a free-standing (101)-oriented anatase TiO₂ film (I41/amd, 6 cation layers thick) (2 Sc_Ti and 1 V_O in a bare 2×1 cell of 39 Å², dopants in the first subsurface cation layer) was studied in LDA on r²SCAN+rVV10 geometries (remark: not checked against measurements), where its solution energy (taking up bixbyite Sc2O3 and giving off rutile TiO2) equals 1.016 eV per Sc and its Δ(E_vac,near − E_vac,far) on doping (faces near to and far from the dopants) equals -0.46 eV. Within PBEsol on r²SCAN+rVV10 geometries, a substrate-free Hf₀.₅Zr₀.₅O₂ film with a thickness of 6 cation layers, cut parallel to the (001) plane of the polar Pca21 crystal (polarization along c, alternating Hf and Zr planes, 1×2 surface cell, 2 × (OH⁻ on +P, H⁺ on −P), 2 Sc on Hf sites and 1 O vacancy per 53 Å² cell, dopants in the surface cation layer on the +P side) (remark: not checked against measurements; includes a lasting rearrangement of the host) is found to have a Sc substitution energy, bixbyite-structure Sc₂O₃ consumed and monoclinic HfO₂ produced of 0.042 eV per Sc. a free-standing (0001) film of 7 cation layers cut from α (corundum, R-3c) Al2O3 (indexed on a 4.8 × 4.8 × 13.0 Å cell, 2×2 cell, bare, doped with 1 Sc for Al per 78 Å² cell, dopants in the middle layers) was studied in one-shot HSE06 on r²SCAN+rVV10 orbitals and geometries (remark: not checked against measurements), where its solution energy (taking up bixbyite Sc2O3 and giving off corundum) equals 1.059 eV per Sc. the 6-cation-layer free-standing (10-10) slab of hexagonal wurtzite AlN (P63mc) (3×2, bare, 1 Sc for Al per cell (92 Å²), dopants in the topmost cation layer) was studied in one-shot HSE06 on r²SCAN+rVV10 orbitals and geometries (remark: not checked against measurements), where its solution energy (taking up rock-salt ScN and giving off wurtzite AlN) equals 0.151 eV per Sc.